Simulation summary

RPBE ΔSCF on r²SCAN+rVV10 geometries predicts that a surface Ni atom (bonded to 5 Si, and to Al of the adsorbate; 0.1 Å below the adsorbate-free surface's top heavy atom) beside intact adsorbed AlMe2Cl on bare, unpassivated NiSi(010) (space group No. 62, Pnma setting, b shortest) (coverage 0.89 × 10¹⁴ cm⁻²) (remark: its lab check passed, but had no case like this; the thin slab distorts; the surface is metastable, as it has a lower form; at best metastable, as a reacted form is lower) has a Ni 2p3/2 core-level shift with respect to the substrate line of -0.35 eV.